SnGeSb₂Te₅ [P1], P1 order with 56% unlike pairs by r2SCAN meta-GGA (remark: doubtful: it includes the strain energy of another functional's geometry) -> total energy with respect to the Cm-ordered phase -2.111 meV/atom
Ge2Sb2Te5 [P-1], P-1 order with 61% unlike pairs by HSE03 (remark: doubtful: it includes the strain energy of another functional's geometry) -> total energy with respect to the Cm-ordered phase 9.257 meV/atom
Sc₂GeSiO₇ [C2/m], C2/m order with 0% unlike pairs by SevenNet-0+D3(BJ) (machine-learned potential) -> total energy with respect to the Cm-ordered phase 3.464 meV/atom
Sc3Al2InN6 [P-1], P-1 order with 43% unlike pairs by LAK (remark: doubtful: it includes the strain energy of another functional's geometry) -> total energy with respect to the Cm-ordered phase -4.904 meV/atom
GaAl₂Sb₃ [Imm2] by DFT-LDA (remark: doubtful: it includes the strain energy of another functional's geometry) -> total energy with respect to the Cm-ordered phase 0.194 meV/atom
Sn₂Sb₂Te₅ [P1̄], P-1 order with 50% unlike pairs by DFT-LDA (remark: doubtful: it includes the strain energy of another functional's geometry) -> total energy with respect to the Cm-ordered phase 0.239 meV/atom
Li3PSeS3 [Amm2] by DFT-LDA (remark: doubtful: it includes the strain energy of another functional's geometry) -> total energy with respect to the Cm-ordered phase 2.517 meV/atom
SnGeBi₂Te₅ [P1], P1 order with 44% unlike pairs by SCAN (remark: doubtful: it includes the strain energy of another functional's geometry) -> total energy with respect to the Cm-ordered phase 1.828 meV/atom
YInN₂ [C2/m], R-3m order by r2SCAN meta-GGA (remark: doubtful: it includes the strain energy of another functional's geometry) -> total energy with respect to the Cm-ordered phase -6.142 meV/atom
Sn₅Ge₃O₈ [P4mm], P4mm order with 17% unlike pairs by optB86b-vdW (remark: doubtful: it includes the strain energy of another functional's geometry) -> total energy with respect to the Cm-ordered phase -0.970 meV/atom
SnGe₂Te₃ [P1], P1 order with 50% unlike pairs by DFT (PBE) -> total energy with respect to the Cm-ordered phase -1.646 meV/atom
Al₂PAs [R3m] by DFT (PBE) (remark: doubtful: it includes the strain energy of another functional's geometry) -> total energy with respect to the Cm-ordered phase 4.161 meV/atom
Ga₃PAs₂ [Cm], Imm2 order by PET-OMat-S (machine-learned potential) -> total energy with respect to the Cm-ordered phase -2.206 meV/atom
In₂GaAlN₄ [P1], P1 order with 67% unlike pairs by PBEsol+D3(BJ) (remark: doubtful: it includes the strain energy of another functional's geometry) -> total energy with respect to the Cm-ordered phase -0.035 meV/atom